Crystal	Space group	Method	Cell volume per atom [A^3/atom]
ZrHfO4	No. 88	SevenNet-l3i5 (machine-learned potential)	12